First-principles data

crystal; case; method; remark; result
hydroxylated α-cristobalite SiO2(101) with 4.9 single silanols per nm²; "reaction O-H* + O-SiCl3* → (O)2SiCl2* + HCl (later ligand exchange; following O-H* + SiCl4 → O-SiCl3* + HCl; the grafted Si is bonded to one O of the surface), surface supercell of 1.63 nm²"; rev-vdW-DF2//r2SCAN+rVV10; r2SCAN+rVV10 missed its lab check on barriers; "forward activation energy 1.37 eV; reverse barrier from the adsorbed products 1.41 eV"
dimer-reconstructed Si(100)-(2×1) surface with each dimer atom capped by one Cl; "etch step (*Si)2(*SiCl)SiCl + Cl(g) → (*Si)(*SiCl)SiCl2 + *Si• (Cl• breaking the Si-Si back bond; biaxially strained by +2%), cell area 1.23 nm²"; rev-vdW-DF2//r2SCAN+rVV10; "r2SCAN+rVV10 missed its lab check on barriers; a barrierless path may exist; semilocal DFT tends to lower or remove radicals' barriers; the saddle may be that of another motion"; "intrinsic activation energy (relative to the adsorbed reactant) 0.02 eV; transition-state energy relative to the final state, ETS − EFS 1.14 eV"
hydrogen-passivated Ge(100)-2×1 surface with one hydrogen atom on each dimer atom; etch step (*Ge)2(*GeH)GeH + NF2(g) → (*Ge)2(*GeH)Ge• + NHF2(g) (NF2• taking H), in-plane cell area of 1.28 nm²; HSE06-D3(BJ)//r2SCAN+rVV10 with a ωB97M-V cluster correction; "r2SCAN+rVV10 missed its lab check on barriers; semilocal DFT tends to lower or remove radicals' barriers"; "energy barrier from the adsorbed reactants to the transition state 0.52 eV; ETS (relative to separated reactants) 0.40 eV; reverse barrier from the adsorbed products 0.82 eV; overall Ea (max. rise from any state to a later one, incl. desorption) 0.52 eV"
β-Si3N4(0001) with 6.0 Si-H and 6.0 NH per nm²; etch step (*N)2(*NH)SiH + H2O(g) → (*N)2(*NH)Si(OH) + H2(g) (H2O replacing H), in-plane cell area of 1.50 nm²; HSE06-D3(BJ)//r2SCAN+rVV10 with a ωB97M-V cluster correction; r2SCAN+rVV10 missed its lab check on barriers; "energy barrier from the adsorbed reactants to the transition state 1.83 eV; ETS (relative to separated reactants) 1.46 eV; reverse barrier from the adsorbed products 2.55 eV; overall Ea (max. rise from any state to a later one, incl. desorption) 1.83 eV"